| Crystal | Symmetry | System | Functional | Result |
|---|---|---|---|---|
| SnGe | P3m1 | +1.5% (11-20) biaxial strain, out-of-plane dimension fixed | r²SCAN | mean distance to the nearest neighbour 2.631 Å; shortest distance from Ge to its first shell of neighbours 2.506 Å; longest distance from Ge to its first shell of neighbours 2.699 Å |
| TiCuSiP | P4/nmm | same cell size and shape as ZrCuSiP | r²SCAN | mean distance to the nearest neighbour 2.543 Å; mean distance from the Ti site to its 12 nearest neighbours 2.889 Å |
| W4Rh | I4/m | same cell size and shape as W4Ag | r²SCAN | mean distance to the nearest neighbour 2.742 Å; mean distance from the Rh site to its 14 nearest neighbours 2.952 Å |
| Y2Se2Te | Immm | same cell size and shape as Sc2Se2Te | r²SCAN | mean distance to the nearest neighbour 2.737 Å; mean distance from the Y site to its 6 nearest neighbours 2.808 Å |